DFT results

Within r2SCAN meta-GGA, an In atom (bonded to 5 O; 2.65 Å from the defect) at interstitial H (charge +1; as a hydroxyl; nearest metals In at 2.4 Å, In at 2.6 Å, Zn at 2.8 Å, Zn at 2.8 Å and Ga at 2.8 Å) in amorphous InGaZnO4 (cooled at 270 K/ps) (remark: not checked against measurements; a learned potential made the glass; without the cell's charged background, about 0.2 eV higher per unit of positive charge; with the core hole its sign may differ) is found to have an In 1s binding energy shift without final-state effects, relative to the In average in the defect-free film of 0.48 eV and an In 1s binding energy shift in the initial-state approximation, relative to the same atom without the defect of 0.47 eV.